Calculated properties

ωB97M-V//r²SCAN+rVV10 gives CoCp2 adsorbed on bare monoclinic HfO2(001) (coverage 0.95 per nm², intact) (remark: not checked against measurements; partly dissociated, with a bond stretched by over 18%; the surface is metastable, as it has a lower form; a bond of the surface opens) an adsorption energy (negative if bound) of -1.09 eV.

rev-vdW-DF2 gives the TS geometry for migration of atomic oxygen into Pd(111) (the most weakly bound atom of an adsorbed layer of 10.1 O atoms/nm² (6 per cell), with the others left on the surface, between its most stable site up to 2.15 Å deep and that 2.15 to 4.3 Å deep) (remark: the saddle leads to a state with another adatom moved) a height of the oxygen atom over the uppermost atoms of the pristine surface of -1.91 Å, a distance from the oxygen atom to its nearest palladium neighbor of 1.92 Å, a d(O–O) to the nearest other atom of the adlayer of 3.85 Å and an O Bader charge of -0.70 e.